Task: estimate the r²SCAN molecular dynamics result for one impact of a neutral 5 eV O atom on bare monoclinic HfO2(-111) (incident along the normal, aimed at a point 0.1 Å from the highest Hf atom, on a line that passes 1.69 Å from O at the top and 0.10 Å from Hf 0.9 Å below the top, slab at 0 K) (remark: the total energy wasn't well conserved; one trajectory, not a mean).
Answer: residual kinetic energy of the retained atoms when the run ends at 179 fs 1.83 eV, final ΔE$_{pot}$ (t = 179 fs) 1.42 eV and cumulative energy removed by heat-bath damping at the end of the run (t = 179 fs) 0.14 eV

Task: estimate the r²SCAN molecular dynamics result for one impact of a neutral 25 eV He atom on adsorbate-free W(100) (incident along the normal, on a line that passes 0.77 Å from W at the top and 1.23 Å from W 1.5 Å below the top, slab at 0 K) (remark: one trajectory, not a mean).
Answer: residual kinetic energy of the retained atoms when the run ends at 110 fs 0.89 eV, final ΔE$_{pot}$ (t = 110 fs) 2.35 eV and cumulative energy removed by heat-bath damping at the end of the run (t = 110 fs) 0.27 eV

Task: estimate the r²SCAN molecular dynamics result for one impact of a neutral 14.3 eV Xe atom on bare Pt(111) (incident at 45° from the normal, on a line that passes 1.84 Å from Pt at the top and 1.91 Å from Pt at the top, slab at 0 K) (remark: one trajectory, not a mean).
Answer: residual kinetic energy of the retained atoms when the run ends at 323 fs 2.74 eV, final ΔE$_{pot}$ (t = 323 fs) 2.34 eV and cumulative energy removed by heat-bath damping at the end of the run (t = 323 fs) 2.23 eV

Q: What does r²SCAN molecular dynamics give for one impact of a neutral 25 eV He atom on H-Si(100)(2×1) with one Si-H bond on each dimer atom (incident along the normal, on a line that passes 1.92 Å from Si 1.2 Å below the top and 0.14 Å from Si 2.5 Å below the top, slab at 0 K) (remark: the pseudopotentials make the closest collision's repulsion too low; one trajectory, not a mean)?
A: The residual kinetic energy of the retained atoms when the run ends at 113 fs is 1.16 eV, the final ΔE$_{pot}$ (t = 113 fs) is 8.40 eV and the cumulative energy removed by heat-bath damping at the end of the run (t = 113 fs) is 0.10 eV.

Q: What does r²SCAN molecular dynamics give for one impact of a neutral 25 eV Ar atom on clean (100) surface of Si$_{0.5}$Ge$_{0.5}$ with a p(2×2) arrangement of buckled dimers (incident along the normal, aimed at a point 0.1 Å from the highest atom, which is Ge, on a line that passes 0.09 Å from Ge at the top and 1.84 Å from Ge 1.7 Å below the top, slab at 0 K) (remark: one trajectory, not a mean)?
A: The residual kinetic energy of the retained atoms when the run ends at 518 fs is 3.57 eV, the final ΔE$_{pot}$ (t = 518 fs) is 10.13 eV and the cumulative energy removed by heat-bath damping at the end of the run (t = 518 fs) is 9.59 eV.

Q: What does r²SCAN molecular dynamics give for one impact of a neutral 25 eV F atom on adsorbate-free Cu(111) (at normal incidence, aiming point 0.1 Å from the highest Cu atom, line of incidence 0.10 Å from surface Cu and 1.36 Å from Cu at a depth of 2.1 Å, substrate at 0 K) (remark: the pseudopotentials make the closest collision's repulsion too low; one trajectory, not a mean)?
A: The residual kinetic energy of the retained atoms when the run ends at 173 fs is 4.52 eV, the final ΔE$_{pot}$ (t = 173 fs) is 9.23 eV and the cumulative energy removed by heat-bath damping at the end of the run (t = 173 fs) is 4.76 eV.

Task: estimate the r²SCAN molecular dynamics result for one impact of a neutral 42 eV Ar atom on (0001) graphite surface (incident along the normal, aimed at a point 0.1 Å from the highest C atom, on a line that passes 0.10 Å from C at the top and 1.36 Å from C at the top, slab at 0 K) (remark: one trajectory, not a mean).
Answer: residual kinetic energy of the retained atoms when the run ends at 160 fs 16.36 eV, final ΔE$_{pot}$ (t = 160 fs) 11.24 eV and cumulative energy removed by heat-bath damping at the end of the run (t = 160 fs) 5.49 eV

Q: What does r²SCAN molecular dynamics give for one impact of a neutral 15 eV Ar atom on rearranged amorphous Si$_{3}$N$_{4}$ with NH$_{2}$ and NH groups (incident along the normal, aimed at a point 0.1 Å from the highest Si atom, on a line that passes 0.60 Å from H 0.7 Å above the top and 0.66 Å from N at the top, slab at 0 K) (remark: the total energy wasn't well conserved; one trajectory, not a mean; a learned potential made the glass)?
A: The residual kinetic energy of the retained atoms when the run ends at 252 fs is 4.02 eV, the final ΔE$_{pot}$ (t = 252 fs) is 4.84 eV and the cumulative energy removed by heat-bath damping at the end of the run (t = 252 fs) is 3.63 eV.

Task: estimate the r²SCAN molecular dynamics result for one impact of a neutral 25 eV Ar atom on monolayer MoS$_{2}$ (incident along the normal, on a line that passes 0.98 Å from S at the top and 1.12 Å from Mo 1.6 Å below the top, slab at 0 K) (remark: one trajectory, not a mean).
Answer: residual kinetic energy of the retained atoms when the run ends at 704 fs 6.07 eV, final ΔE$_{pot}$ (t = 704 fs) 8.87 eV and cumulative energy removed by heat-bath damping at the end of the run (t = 704 fs) 6.00 eV

Task: estimate the r²SCAN molecular dynamics result for one impact of a neutral 25 eV Ar atom on amorphous SiO2 with 4.1 Si-CH3 per nm² (incident along the normal, aimed at a point 0.1 Å from the highest Si atom, on a line that passes 1.28 Å from H 1.7 Å above the top and 1.40 Å from C 0.8 Å above the top, slab at 0 K) (remark: the total energy wasn't well conserved; one trajectory, not a mean; a learned potential made the glass).
Answer: residual kinetic energy of the retained atoms when the run ends at 241 fs 9.30 eV, final ΔE$_{pot}$ (t = 241 fs) 9.19 eV and cumulative energy removed by heat-bath damping at the end of the run (t = 241 fs) 3.68 eV